[SevenNet-l3i5 (machine-learned potential)] TaNO in I41md: ΔHf = -1.88 eV per atom
[OFR2] Cd3Al2GaAs3Se3 in Cm: atomic volume = 25.0 Å^3/atom
[DFT (r2SCAN)] CuMn2Sn2 in P2/c, point defect Bi(Sn) (6-fold site), sublattice concentration 1/12: substitution energy = 0.51 eV
[LC-ωPBE] PbZrO3 in Imma: computed largest energy gap near the Fermi level = 7.746 eV, computed HOMO-LUMO energy gap ΔEHL = 7.746 eV